Calculations on Rb5Na7Lu4F24 in P1, No. 1 with DFT (r2SCAN) yield a calculated band gap of 6.1 eV.